First-principles data

We ran DFT (r2SCAN) on an O atom (neighbours Ga at 1.82 Å (which has 3 O), Ga at 1.87 Å (4 O), Zn at 1.93 Å (4 O); 2.93 Å from the defect) at an O vacancy (charge +1; the missing O was bonded to 2 In and 1 Ga; nearest metals In at 2.4 Å, In at 2.5 Å, Ga at 3.1 Å, Ga at 3.1 Å and In at 3.5 Å) in reduced-density amorphous InGaZnO4 (ρ = 5.24 g cm⁻³) (remark: not checked against measurements; a learned potential made the glass; this form is never the stable one in HSE06) and found that its ¹⁷O isotropic hyperfine coupling constant is -41.1 MHz, its principal ¹⁷O hyperfine coupling constant of smallest magnitude is -29.8 MHz, its ¹⁷O hyperfine principal value (intermediate in magnitude) is -29.9 MHz and its ¹⁷O HFC tensor principal value of greatest magnitude is -63.4 MHz.